Simulation summary

ZnGa2S4 (I-42m), (101) surface, 4.6 Å film by HSE06+D4 → electron affinity χ 3.90 eV
cubic indium nitride (110), d$_{slab}$ = 5.4 Å by hybrid DFT (HSE06) → electron affinity χ 4.47 eV [observed: InN (P63mc): electron affinity 5.8 eV (approximate)]